Li_Al in ordered Ga0.5Al0.5Sb (space group P-4m2) (an ordered alloy) was studied in HSE, where its nearest-neighbour Li–Sb distance, charge state -1 equals 2.59 Å, its off-center distance of the Li dopant, charge state -1 equals 0.01 Å, its nearest-neighbour Li–Sb distance, charge state -2 equals 2.58 Å and its off-center distance of the Li dopant, charge state -2 equals 0.02 Å.